DFT results

Q: What does TASK give for substitutional Ru on the Fe site (Ru_Fe) in MnFe3 (P6_3/mmc) (1 out of 18)?
A: The near-Fermi-level density of states (DOS, window half-width ≈ 0.4 eV) is 0.845 states/eV per atom, the spin polarization near the Fermi level is -51.92 %, the total spin moment ms of the cell is 66.99 μ_B and the maximum atom-resolved spin moment is 3.355 μ_B.

Q: What does DFT (LDA) give for a neutral In-on-Ga antisite (In_Ga) (site 1 of 2) in ordered In0.5Ga0.5Sb (R3m) (32-atom supercell)?
A: The near-Fermi-level density of states (DOS, window half-width ≈ 0.4 eV) is 0.074 states/eV per atom.

Task: estimate the LDA+SOC result for C substituting for B in Zr3InB (Pm-3m) (25% C).
Answer: near-Fermi-level density of states (DOS, window half-width ≈ 0.4 eV) 0.585 states/eV per atom

Task: estimate the DFT-r2SCAN result for substitutional H on the O site (H_O) (4-fold site) in CaCu2O3 (Pmmn) (H doping level: 16.7%).
Answer: near-Fermi-level density of states (DOS, window half-width ≈ 0.4 eV) 0.215 states/eV per atom

Task: estimate the DFT-HSE06 result for RhAuCuZn (F-43m).
Answer: near-Fermi-level density of states (DOS, window half-width ≈ 0.4 eV) 0.178 states/eV per atom

Task: estimate the DFT-PBEsol result for substitutional Cu on the Zn site (Cu_Zn) in ZrZn (Pm-3m) (1 out of 16).
Answer: near-Fermi-level density of states (DOS, window half-width ≈ 0.4 eV) 0.602 states/eV per atom

Q: What does rVV10 give for substitutional Ta on the W site (Ta_W) in TiW2NbSe8 (P-6m2) (1 out of 8)?
A: The near-Fermi-level density of states (DOS, window half-width ≈ 0.4 eV) is 0.472 states/eV per atom.

Task: estimate the DFT-PBEsol result for Ag3Te (Pm-3m) (remark: doubtful).
Answer: near-Fermi-level density of states (DOS, window half-width ≈ 0.4 eV) 0.215 states/eV per atom

Q: What does SOGGA11 give for a neutral missing Pt atom (V_Pt) in Ti2IrPtCu2Al2 (P-4m2) (32-atom supercell)?
A: The near-Fermi-level density of states (DOS, window half-width ≈ 0.4 eV) is 0.596 states/eV per atom.

Task: estimate the optPBE-vdW result for substitutional Sn on the Nb site (Sn_Nb) in TiNbCo6 (P-6m2) (1 out of 6).
Answer: near-Fermi-level density of states (DOS, window half-width ≈ 0.4 eV) 1.339 states/eV per atom

Q: What does mBEEF give for the neutral Sb self-interstitial (Sb_i) in La2ZrRh4Sb3 (P-4m2) (30-atom supercell)?
A: The near-Fermi-level density of states (DOS, window half-width ≈ 0.4 eV) is 0.628 states/eV per atom.

Task: estimate the DFT-PBEsol result for a neutral Ga vacancy in Zr2Ni4GaSb (P-3m1) (32-atom cell).
Answer: near-Fermi-level density of states (DOS, window half-width ≈ 0.4 eV) 0.622 states/eV per atom

Q: What does DFT-HSE06 give for a neutral missing O atom (V_O) in Sc6O (P-31m) (28-atom supercell)?
A: The near-Fermi-level density of states (DOS, window half-width ≈ 0.4 eV) is 1.110 states/eV per atom.

Task: estimate the rev-vdW-DF2 result for a neutral C vacancy (next to 2 Si and 2 Ta) in TaSiC2 (P-4m2) (32-atom cell).
Answer: near-Fermi-level density of states (DOS, window half-width ≈ 0.4 eV) 0.332 states/eV per atom

Q: What does mBEEF give for a neutral Zr-on-Ir antisite (4-fold site) in Zr2Ir3PtSi4 (P-4m2) (40-atom cell)?
A: The near-Fermi-level density of states (DOS, window half-width ≈ 0.4 eV) is 0.350 states/eV per atom.

Task: estimate the DFT-HSE06 result for Nb substituting for Al in MnAl (Pm-3m) (1 in 16).
Answer: near-Fermi-level density of states (DOS, window half-width ≈ 0.4 eV) 0.294 states/eV per atom, spin polarization near the Fermi level -43.11 % and maximum atom-resolved spin moment 3.956 μ_B

Q: What does HSEsol give for a neutral Sc vacancy in ScRh3B4 (P63/m) (32-atom cell)?
A: The near-Fermi-level density of states (DOS, window half-width ≈ 0.4 eV) is 0.205 states/eV per atom.

Task: estimate the HISS result for substitutional C on the S site (C_S) in Sc4NS (C2/m) (1 out of 6).
Answer: near-Fermi-level density of states (DOS, window half-width ≈ 0.4 eV) 0.439 states/eV per atom

Q: What does DFT-PBEsol give for Ti5Nb5Si6 (Cm)?
A: The near-Fermi-level density of states (DOS, window half-width ≈ 0.4 eV) is 0.787 states/eV per atom.

Task: estimate the SG4 result for Sc6TeSSe (Cm).
Answer: near-Fermi-level density of states (DOS, window half-width ≈ 0.4 eV) 0.926 states/eV per atom

Q: What does LAK give for WIr2Pd (P-6m2) ((0001) biaxial strain, ε∥ = +0.75%)?
A: The near-Fermi-level density of states (DOS, window half-width ≈ 0.4 eV) is 0.643 states/eV per atom.

Task: estimate the DFT (LDA) result for Mo substituting for Ta in ZrTaIr2Si2 (P21/m) (1 in 4).
Answer: near-Fermi-level density of states (DOS, window half-width ≈ 0.4 eV) 0.482 states/eV per atom

Q: What does TM give for a neutral missing Al atom (V_Al) (11-fold site) in NbCoAl5 (P4/mmm) (28-atom supercell)?
A: The near-Fermi-level density of states (DOS, window half-width ≈ 0.4 eV) is 0.448 states/eV per atom.

Q: What does DFT-r2SCAN give for a neutral Mg vacancy in MgLaSi2 (I41/amd) (32-atom cell)?
A: The near-Fermi-level density of states (DOS, window half-width ≈ 0.4 eV) is 0.285 states/eV per atom.